We ran DFT-r2SCAN on Hf3 Pd5 Ta1 (No. 129) and found that its energy of formation is -0.7 eV per atom.
We ran DFT-r2SCAN on Cu3 Lu2 O7 (No. 58) (remark: the magnetic order is undecided) and found that its net moment is 0.1 μB per atom.